Q: What does PBE0-D3(BJ)/SMD//B3LYP-D4 give for the aqueous cleavage of the Ge-Ge bond of GeH(GeH3)(SiH3)-GeH3 (a cluster model of SiGe) by HF2⁻ (3 further explicit waters, etchant at 1 mol/L, direct path with no adduct) (remark: this method missed its lab check)?
A: The G_rel of the reactant complex (RC) at 25 °C, with the infinitely separated reactants set to zero is 31.0 kJ/mol, the Gibbs energy of the transition state relative to the separated reactants (Ge-F forms, Ge-Ge breaks and H transfer, 25 °C) is 162.1 kJ/mol and the ΔG_PC relative to isolated reactants (T = 25 °C) is 66.4 kJ/mol.

Q: What does rev-vdW-DF2 give for CH₂CHCH on Ni-terminated δ-Ni₂Si(100), axes b < a < c?
A: The Bader net charge Q_ads is -0.81 e, the ΔΦ_ads at an area of 1.05 nm² per adsorbate is -0.36 eV and the highest harmonic wavenumber of the adsorbate is 3129 1/cm.

Task: estimate the transition-state theory on RPBE with r2SCAN+rVV10's prefactor result for an individual iridium atom adsorbed on the (111) surface of copper under an equibiaxial compressive strain of 1.5% (remark: not checked against measurements).
Answer: single-path hopping rate in the most favorable direction at 25 °C 6.2e+10 s⁻¹

Task: estimate the r2SCAN result for Sn-for-W substitution in amorphous W₂N (site average) (remark: not checked against measurements; a learned potential made the glass).
Answer: E_sub (vs. bulk Sn and bulk W) 0.82 eV

Task: estimate the r2SCAN+rVV10 result for the reaction Ga(CH3)3(g) → Ga(CH3)2* + CH3* (dissociative adsorption; Ga(CH3)2 goes to the N atom and CH3 to the Ga atom) at two top atoms that surface each other across a trough (bare Ga and bare N) on clean (10-10) surface of GaN (cell cross-section 1.32 nm² parallel to the surface).
Answer: Ga-N bond length of the newly formed bond in the product 1.95 angstrom and C-Ga bond length of the newly formed bond in the product 1.99 angstrom

Q: What does r2SCAN on HSE06 geometries give for Sb incorporated on the Al sublattice (SbAl) in alpha-aluminum(III) oxide (charge +1, spin 1/2, about C3 symmetry, nucleus: O with 3 Al at 1.89 to 2.03 Å and 1 Sb at 2.11 Å, 2.11 Å from the atom with the most spin, mean of 3 alike) (remark: this charge is never the stable one; in a test radical the isotropic part was over 25% off the all-electron value)?
A: The Fermi contact hyperfine coupling a_iso of ¹⁷O is -30.5 MHz and the ¹⁷O anisotropic hfi parameter (A∥ − a)/2 is -7.74 MHz.

Task: estimate the ωB97M-V//ωB97X-D3(BJ) result for the gas-phase dissociative ionization e⁻ + InMe(SH) → In(SH) + CH3⁺ + 2 e⁻ (remark: not checked against measurements).
Answer: thermochemical threshold E_th(0 K) 10.59 eV

Task: estimate the B3LYP-D4/C-PCM result for the cleavage by aqueous H₃PO₄ of the Zr–N bond in a Zr(OH)₃-NH₂ cluster modeling the oxidized surface of zirconium nitride (3 extra explicit H2O, [etchant] = 1 M, incoming ligand coordinates to the metal first) (remark: this method missed its lab check; the metal has fewer neighbors than in many solids, so may react far more easily than its film; the metal may hold too few waters; ωB97M-V's barriers on metals are below measured ones).
Answer: Gibbs free energy increase at 25 °C between the two points that define the ωB97M-V barrier 44.9 kJ/mol